Computed values

Within HSE06, V_O defect in the interface region of a-HfO2 on a-InGa3Zn2O8 (interface 1, depth 4.1 Å into a-InGa3Zn2O8, CN(Ga) = 1, CN(In) = 2) (remark: one site in one model; a metastable level; the glass itself may hold the carrier; this method missed its lab check) is found to have a transition level above valence band of amorphous InGa3Zn2O8 (+1/0) of 2.75 eV, a transition level below conduction band of amorphous InGa3Zn2O8 (+1/0) of 0.11 eV, a transition level above valence band of amorphous HfO2 (+1/0) of 2.31 eV and a transition level below conduction band of amorphous HfO2 (+1/0) of 3.25 eV.
Within TASK, interstitial H near the interface of amorphous Al2O3 on amorphous InGa3Zn2O8 (2.4 Å into the amorphous Al2O3 from interface 2, bonded to 1 O at charge +1, bonded to 2 Al at charge -1) (remark: one site in one model; a metastable level in HSE06; the same calculation in HSE06 missed its lab check) is found to have a transition level above valence band of amorphous InGa3Zn2O8 (0/-1) of 1.40 eV.